Cu-Al compound Cu5Al in P-62m, hexagonal, (10-10) facet, thickness t = 3.8 Å by DFT (PBEsol) → work function 4.37 eV
gallium aluminum arsenide (Ga6AlAs7) in I-4m2, tetragonal by AM05 → theoretical widest gap near the Fermi level 0.644 eV, theoretical gap between filled and empty levels 0.644 eV
Bi2O2Se in I4/mmm, tetragonal, ruthenium on the bismuth site (Ru_Bi), x_Ru = 10% by DD-RSH-CAM (remark: doubtful) → theoretical widest gap near the Fermi level 1.018 eV
Sr-Li-Au-Sn compound Sr3LiAu2Sn3 in R32, rhombohedral by HSEsol+SOC (remark: doubtful: it includes the strain energy of another functional's geometry) → energy of mixing from SrLiSn and SrAuSn in the P-6m2 structure 9.346 meV/atom